Calculated properties

CdZn₂SSe₂ (Cm); r2SCAN+D3(BJ)-ATM; ε∞ (isotropic average) 6.161; long-wavelength index of refraction (isotropic average) 2.482
Al₅PAsSb₃ (Imm2); r2SCAN+D3(BJ) (remark: doubtful); ε∞ (isotropic average) 9.354; long-wavelength index of refraction (isotropic average) 3.058